Computed values

Sr2LuBiO6 in C2/m
functional: r2SCAN0
calculated smallest direct gap: 4.839 eV

ClCs2F3Pd in Amm2
functional: LC-ωPBE
calculated smallest direct gap: 9.852 eV

Se5TeZn6 in P3m1
functional: HSE12
calculated smallest direct gap: 1.788 eV

ordered GaP0.6As0.4 in I-4m2, at the lattice parameters of In5P3As2
functional: PBE0
calculated smallest direct gap: 0.486 eV
experiment: GaP0.6As0.4 (alloy, F-43m): smallest direct gap = 2.16 eV (polycrystal, 1e+17 carriers per cm³, 300 K, electroreflectance)

AgIIn2S3 in Cm
functional: WC
calculated smallest direct gap: 0.671 eV

AsGaO2S in P4mm
functional: HSE06+D3
calculated smallest direct gap: 2.933 eV

zinc-blende MgSe in F-43m, +2.4% [001]/[110] shear strain
functional: DFT-LDA
calculated smallest direct gap: 2.243 eV
experiment: unstrained MgSe (zinc blende, F-43m): band gap = 4.05 eV (300 K)

ordered In0.2Al0.8P0.8Sb0.2 in R3m
functional: M08-HX
calculated smallest direct gap: 3.749 eV

ordered In1.25Ga0.25Al0.5O3 in P1, +3% (100) biaxial strain
functional: r2SCAN meta-GGA
calculated smallest direct gap: 2.406 eV

O4SiZn2 in I-42m, 6 GPa
functional: HSE06 hybrid DFT
calculated smallest direct gap: 5.351 eV
experiment: O4SiZn2 (willemite, R-3) at ambient pressure: band gap = 5.4 eV

CdTa2O6 in Imm2
functional: GAM
calculated smallest direct gap: 2.769 eV

ZrSSe in P21/m, +1.5% biaxial strain in the (100) plane
functional: HSE06+D3
calculated smallest direct gap: 1.706 eV
energy relative to the unstrained cell: 4.871 meV/atom
mean in-plane stress, positive in tension: 2.061 GPa

O8Ta2W in Cm
functional: r2SCAN meta-GGA
calculated smallest direct gap: 2.590 eV

Sr3PCl3 in Pm-3m
functional: r2SCAN meta-GGA
calculated smallest direct gap: 1.963 eV

Al4As4SZn in R3m, +2.4% (0001) biaxial strain
functional: HISS
calculated smallest direct gap: 2.605 eV

Li4Se3S in P3m1, +5.4% shear strain between [0001] and [11-20]
functional: HSE06 hybrid DFT
calculated smallest direct gap: 1.385 eV
energy relative to the unstrained cell: 1.081 meV/atom
shear stress: 0.371 GPa